DFT results

When a free-standing (001) film of 6 cation layers cut from polar orthorhombic (Pca21) Hf0.5Zr0.5O2 (polar axis c, Hf and Zr in alternate planes, 1×2 cell, with 2 × (OH⁻ added on the positive face and H⁺ added on the negative face), doped with 1 Y for Hf and 1 interstitial H per 53 Å² cell, dopants in the middle layers) is calculated with one-shot HSE06 on r²SCAN+rVV10 orbitals and geometries (remark: not checked against measurements), the incorporation energy of Y from bixbyite Y2O3 and H2O, with monoclinic HfO2 as by-product is 0.067 eV per Y.
We ran r²SCAN + Kubo-Greenwood on PBEsol geometries on a random distribution of Re on the Rh sublattice of cubic Rh (Fm-3m, no. 225) (N_defects/N_sites = 12.0/100, static ions, directional average) and found that its electrical resistivity in the T → 0 limit is 20.4 uOhm cm and its ratio of residual resistivity ρ0 to defect content is 1.7 μΩ cm per % of sites.
When cubic SrTiO3 (Pm-3m) containing 2.1×10²¹ cm⁻³ substitutional La on Sr sites (12.5% site fraction) (neutral dopants in a periodic supercell, undoped r2SCAN lattice parameters, without SOC) is calculated with TASK on r²SCAN geometries (remark: not checked against measurements; forms that distort the whole host were lower), the Fermi energy measured from the bottom of the conduction band is 0.201 eV.
We ran harmonic transition-state theory on rev-vdW-DF2 on the reaction IrCp(CO)2* → Ir(cyclo[CCHCHCHCH])(CO)2* + H* on Ir(111) precovered with 1.2 (Cp) per nm² (supercell area of 1.61 nm²) (remark: this method missed its lab check on clean surfaces' barriers; may be too fast, as any rise to the separated fragments isn't counted) and found that its log10(reaction probability per collision from the gas) at 300 °C, site blocking by the layer ignored is 0.0.
We ran HSE06 ΔSCF on r²SCAN+rVV10 geometries on a C atom (in C12H33N4Zr; bonded to 3 H and C; C-C 1.51 Å) of reacted Zr(NEtMe)4 (turned into C12H33N4Zr (with H from the slab, on O)) on β-Si3N4(0001) with 6.0 OH and 6.0 NH per nm² (coverage 0.67 per nm²) (remark: not checked against measurements; the surface is metastable, as it has a lower form; other products may be lower) and found that its C 1s binding energy shift vs. C bonded to 3 H and C in gas-phase TEMAZ is 0.57 eV.
When the etch step *GaCl + *N + HF(g) + HF(g) → *GaCl-F + *N-H + HF(g), where F is shared with Ga and Ga (HF splitting its H-F bond over GaCl and N, with a second HF as the proton's relay) on Cl-covered GaN(0001) having three Cl atoms for each four uppermost Ga (starting geometry around one N atom: N-Ga bonds of 1.93, 1.94, 1.95 and 1.98 Å, in a cell of 1.05 nm²) is calculated with rev-vdW-DF2//r²SCAN+rVV10 (remark: not checked against measurements; other bonds change too; the polar slab has an unscreened field; the product isn't quite the equation's), the reaction energy from the separated reactants to the separated products is 0.79 eV and the reaction energy to the adsorbed products, referenced to the separated reactants, excluding desorption is 0.71 eV.
When an O vacancy holding one H (charge 0; as H on metal; the missing O was bonded to 3 Ga; nearest metals Ga at 1.8 Å, Ga at 2.3 Å, Ga at 2.8 Å, Ga at 3.1 Å and Ga at 3.6 Å) in amorphous-phase Ga2O3 is calculated with DFT-r2SCAN (remark: not checked against measurements; a learned potential made the glass; this form is never the stable one in HSE06), the overall ESR hyperfine broadening from In, Ga and H nuclei (standard deviation σ) is 150.4 mT, the root-mean-square width of the entire electron spin resonance spectrum arising from indium, gallium and hydrogen hyperfine interactions (neglecting the nucleus that broadens it most) is 11.2 mT and the spin delocalization (participation ratio, fraction of the ~180-atom cell) is 0.022.
We ran LAK on r²SCAN geometries on an O atom (bonded to 2 In and 2 Zn; 3.59 Å from the defect) at an O vacancy (charge +2; the missing O was bonded to 2 In and 2 Zn; nearest metals Zn at 2.1 Å, Zn at 2.2 Å, In at 2.3 Å, In at 2.8 Å and In at 3.3 Å) in amorphous In-Zn-O with In:Zn = 1:1 (remark: such values missed their lab check; a learned potential made the glass) and found that its ¹⁷O QCC (C_Q) is 3.35 MHz.
When an O atom (bonded to 1 In, 1 Ga and 1 Zn; 3.25 Å from the defect) at interstitial H (charge -1; as a hydroxyl; nearest metals Ga at 2.3 Å, Zn at 2.4 Å, In at 3.0 Å, Ga at 3.1 Å and In at 3.1 Å) in amorphous In-Ga-Zn oxide (In:Ga:Zn = 1:1:2) is calculated with LAK on r²SCAN geometries (remark: such values missed their lab check; a learned potential made the glass; it may ionize in a larger cell; metals trap two of the electrons, and in HSE06 such forms are almost never as stable as charge +1), the ¹⁷O QCC (C_Q) is 4.04 MHz.
We ran RPBE on rescaled r²SCAN geometries on a pair of substitutional arsenic atoms on the Si sublattice of orthorhombic NiSi (Pnma, no. 62) (isostructural with MnP, 96 sites per supercell, pair at 2.80 Å with a nominal site separation of 2.65 Å, coordination shells sharing 2 host atoms) (remark: not checked against measurements) and found that its binding energy (positive for attraction) is 0.014 eV.
When a surface Mg atom (bonded to 5 O, and to Cl of the adsorbate; level with the adsorbate-free surface's top heavy atom) beside the adsorbed product of the step Si2Cl6 → SiCl3* + SiCl3* (SiCl3 = trichlorosilyl) on bare (100) face of MgO (adsorption density 0.71 nm⁻²) is calculated with HSE06 ΔSCF on r²SCAN+rVV10 geometries (remark: its lab check passed, but had no case like this; the product may have lower forms), the binding energy offset of the magnesium 2p3/2 photoemission peak from the substrate's own peak is 0.95 eV.
When an In atom (with a share of the trapped electrons; neighbours O at 2.08, 2.13, 2.16 and 2.19 Å; nearest metal In at 2.90 Å; 4.51 Å from the defect) at interstitial H (charge -1; as a hydroxyl; nearest metals Ga at 2.4 Å, In at 2.5 Å, In at 2.8 Å, In at 3.0 Å and In at 3.6 Å) in amorphous In-Ga-Zn oxide (In:Ga:Zn = 3:2:1) is calculated with LAK ΔSCF on r²SCAN geometries (remark: not checked against measurements; a learned potential made the glass; it may ionize in a larger cell; metals trap two of the electrons, and in HSE06 such forms are almost never as stable as charge +1; without the cell's charged background, about 0.2 eV higher per unit of positive charge), the In 3d chemical shift in binding energy, referenced to the average of all In sites in the defect-free film is -0.31 eV.
We ran ωB97M-V/SMD//B3LYP-D4 on the first reaction intermediate in the scission of the Si–N linkage of SiF3–NHBH2 (modelling SiBN) by HF assisted by H3O⁺ in water (3 further explicit waters, etchant at 1 mol/L, its parts already together, associative path; at this point: adduct) and found that its Si–N(leaving group) Wiberg bond index is 0.70, its central Si atomic charge (IAO) is 2.02 e and its IAO charge on the leaving N is -0.96 e.
We ran DFT (LDA) on an AbC-AbC-stacked parallel MgCl2 bilayer (anion positions in capital letters, lowest atomic plane first) (remark: not checked against measurements) and found that its valence band edge Ev relative to the vacuum above the top surface is -8.271 eV and its conduction band edge with respect to the vacuum level above the slab is -2.442 eV.
When one NO molecule in amorphous silicon oxycarbide with 9% C and no H (modelled as Si42C10O64) (at one cell's bottleneck, in a ring of 8 Si, 1 C and 7 O atoms, centred 2.29 Å from the nearest atom of the undisturbed glass, closest contact O to O 2.50 Å, at the transition state) is calculated with r²SCAN+rVV10 (remark: the glass is a bond-switching model; the search can miss sites where the gas takes an electron or reacts; the barrier is only a lower bound for its path), the q_Bader(molecule) is -0.02 e, the molecular spin moment ratio μ_mol/μ_free is 0.96, the molecular bond length d is 1.163 Å, the max. glass-atom displacement is 0.26 Å and the host strain energy is 0.19 eV.
We ran PBE0-D3(BJ)/SMD//B3LYP-D4 on the aqueous oxidation of the Si-H bond of SiH(SiH3)F-H (a cluster model of silicon) by peracetic acid (3 further explicit waters, etchant at 1 mol/L, multistep oxidation) (remark: this method missed its lab check; the change with temperature is unreliable) and found that its common logarithm of the transition-state theory (TST) rate per bond per second in 1 molar etchant at 80 °C is 1.3.
When a layer of O adatoms on Cu(100) (O coverage of 5.1 atoms/nm²) is calculated with BEEF-vdW on rescaled rev-vdW-DF2 geometries (remark: the same calculation in rev-vdW-DF2 missed its lab check on pure metals), the per-O average adsorption energy relative to gaseous H2O minus gaseous H2, negative if exothermic is 0.56 eV.
When the reaction Ru(cymene)(chd)* → Ru(cyclo[C(CH(CH2)(CH3))CHCHC(CH3)CHCH])(chd)* + H* on Ru(10-15) precovered with 0.6 cymene per nm² (1.69 nm² cell, chd: 1,3-cyclohexadiene, cymene: p-cymene) is calculated with RPBE//rev-vdW-DF2 (remark: an adsorbate's ring lies on the surface, and has nearly left its metal; it may split as it lands; the search may have missed a lower arrangement of the layer), the reaction barrier measured from the adsorbed reactant is 0.79 eV.
Experimentally, Co (hcp, P63/mmc) has a work function of 5 eV. When the (6-1-50) facet of hexagonal Co (P6_3/mmc, no. 194) (miscut from (10-10), no reconstruction, short first interlayer spacing on the terrace, lowest-energy step-edge termination (PBEsol), minimum coordination number 7 at Co) is calculated with RPBE on rescaled PBEsol geometries (remark: not checked against measurements), the vacuum work function is 4.4 eV.
When Mn_Hf in hafnon (HfSiO4) (charge +2, spin 5/2, about Cs symmetry, nucleus: O with 1 Si at 1.63 Å and 2 Hf at 2.14 to 2.24 Å, 5.12 Å from the atom with the most spin, mean of 2 alike) is calculated with DD-PBE0 on HSE06 geometries, the isotropic hyperfine interaction with the oxygen-17 nucleus is -2.02 MHz, the uniaxial hyperfine constant b of the oxygen-17 nucleus (A∥ = a + 2b) is -1.82 MHz, the ¹⁷O quadrupole coupling constant is -2.50 MHz and the local spin population from Voronoi analysis is 0.048 electrons.
When the surface dissociation step HfHCl2* + * → HfHCl* + Cl* on Hf/N-terminated HfN(100) is calculated with rev-vdW-DF2 (remark: this method puts whole depositions too far uphill), the reaction energy E_rxn, non-interacting separate adsorbates is 0.31 eV.
We ran HISS on N_Si + H near the SiO2/Si(001) interface (model 2) (8.3 Å from interface 1 on the Si side) (remark: one site in one model; the passivant doesn't stay bonded at the defect; not checked against measurements) and found that its ΔE_rxn for passivation (ref. molecular H2, EF at Si midgap, neg. = exothermic) is -0.76 eV.
We ran DFT-PBEsol on a single Pt adatom on monolayer WSe2 under 3% of biaxial tension (remark: the same calculation in r2SCAN+rVV10 missed its lab check on barriers) and found that its hopping diffusion barrier E_hop along the lowest-barrier direction is 0.809 eV.
When a silicon dangling bond back-bonded to three silicon atoms near the interface of HfSiO4 with Si(001) (0.6 Å into the Si from interface 1, the upper (001) face of Si against HfSiO4, total charge +1, reaction: Si-H + H on an anion → bare Si + H2) is calculated with HSE06 + transition-state theory with a kT/h prefactor (remark: one path at one site in one model; the H2 is bound to the site; the reactants have a lower arrangement; this method missed its lab check), the lg(kf/s⁻¹), ZPE-corrected, at 125 °C is 6.2 and the lg(kf/s⁻¹), ZPE-corrected, at 400 °C is 9.1.